Calculated properties

Task: estimate the DFT-r2SCAN result for Zn4S3O (P63mc).
Answer: mean phonon thermal conductivity κph at a temperature of 300 K 20.20 W m-1 K-1, in-plane (⊥ c) lattice thermal conductivity at 300 K 19.45 W m-1 K-1, κph ∥ c at 300 K 21.71 W m-1 K-1 and average lattice thermal conductivity of the isotopically pure crystal at 300 K 21.14 W m-1 K-1

Q: What does DFT-HSE06 give for KMg2Cd2P3 (R-3m)?
A: The calculated energy gap is 1.4 eV.

Task: estimate the MS2 result for Ta8Al2SiGe (P422) (remark: doubtful: it includes the strain energy of another functional's geometry).
Answer: E_form -0.3 eV atom⁻¹

Task: estimate the rVV10 result for HfSn₂Se₆ (C2/m) (on the lattice of TiSn2Se6).
Answer: calculated energy gap 0.0 eV

Task: estimate the DFT-r2SCAN result for MgHg2Zn5Te8 (P3m1).
Answer: cell volume per atom 31 Å³/atom

Q: What does DFT-r2SCAN give for BaAs₃ (C2/m) (-0.8% biaxial strain in the (001) plane)?
A: The average DOS within approximately ±0.2 eV of the Fermi level is 0.062 states/eV per atom, the E_strained − E_unstrained is 0.919 meV/atom and the average in-plane stress (tensile positive) is -0.657 GPa.

Task: estimate the HSE12s result for 2H-gold (+0.5% uniaxial strain along [11-20]).
Answer: average DOS within approximately ±0.2 eV of the Fermi level 0.256 states/eV per atom and Fermi-surface average of vF 14.62 10⁵ m/s

Task: estimate the MACE-MPA-0 (machine-learned potential) result for Mo₂TiSi₃ (Amm2) (+1.5% uniaxial strain along [010]).
Answer: E_strained − E_unstrained 3.842 meV/atom and uniaxial stress σ (positive in tension) 5.768 GPa

Q: What does AM05 give for V₂TiMoSi₄ (Pmm2)?
A: The E_form is -0.5 eV atom⁻¹.

Q: What does MACE-MPA-0+D3(BJ) (machine-learned potential) give for Mo₂SSe₂Te (R3m)?
A: The E_form is -0.6 eV atom⁻¹.

Q: What does r2SCAN+D3(BJ) give for SbO (P3̄m1)?
A: The ρ is 6.324 g cm⁻³, the mean nearest-neighbor separation is 2.374 angstrom, the a-axis lattice constant is 3.589 angstrom, the lattice parameter c is 19.45 angstrom and the d_avg (O site to first-shell neighbours) is 2.392 angstrom.

Task: estimate the DFT-PBEsol result for Ca6MgCd3In2 (I4mm).
Answer: K0 35 GPa

Q: What does DFT-PBEsol give for NaLiCdO₂ (P3m1) (+3% biaxial strain in the (11-20) plane, other dimensions held) (remark: without LO-TO splitting)?
A: The top zone-centre optical mode is 478 cm-1.

When unstrained In (I4/mmm) is measured, the electron–phonon coupling constant is 0.81 (empirical value).
Task: estimate the DFT-PBEsol result for In (I4/mmm) (-1.5% biaxial strain in the (100) plane).
Answer: e-ph coupling constant 0.806 and electronic mean free path at T = 300 K 10.91 nm

Q: What does DFT (LDA) give for Ga₂SiSe (I4̄2d) (-0.5% biaxial strain in the (100) plane)?
A: The cell volume per atom is 23 Å³/atom.

Task: estimate the DFT-PBEsol result for LaPdGaAl (R3m).
Answer: E_form -0.7 eV atom⁻¹

Task: estimate the DFT-PBEsol result for Ba₅SeS₃Te (Cm).
Answer: cell volume per atom 34 Å³/atom

Task: estimate the DFT-PBEsol result for SrZrSi₂O₇ (C2) (-1% biaxial strain in the (001) plane).
Answer: calculated direct band gap 4.950 eV

Task: estimate the DFT-PBEsol result for Al₃BP₃As (Pmm2) (+1.5% biaxial strain in the (001) plane).
Answer: cell volume per atom 19 Å³/atom

Q: What does AM05 give for Zr₆Al₂P (P6̄2m)?
A: The average DOS within approximately ±0.2 eV of the Fermi level is 1.042 states/eV per atom.

Task: estimate the DFT-r2SCAN result for Cd3Nd (Fm-3m) (remark: not the ground state).
Answer: E_form -0.3 eV atom⁻¹

Q: What does DFT-HSE06 give for β-copper aluminum oxide?
A: The min. optical phonon freq. at Γ (imag. as negative) is 42.89 cm-1.

Q: What does DFT-PBEsol give for Y₂ScInN₄ (Pmm2) (-3.6% uniaxial strain along [001], other dimensions held)?
A: The E_strained − E_unstrained is 20.32 meV/atom and the uniaxial stress σ (positive in tension) is -14.05 GPa.

Task: estimate the DFT-HSE06 result for Ba₂ZnIn₃ (Cm).
Answer: average DOS within approximately ±0.2 eV of the Fermi level 0.388 states/eV per atom